According to r²SCAN, hydrogen interstitial defect in a-In-Ga-O, In/Ga = 2/1 (q = -1, H–In = 1.79 and 1.80 Å, nearest O at 2.39 Å from H) (remark: a learned potential made the glass; this method's wavenumbers just missed their lab check) has a highest-frequency H vibrational mode (harmonic) of 1946 cm⁻¹ and a Bader charge of H of -0.42 e.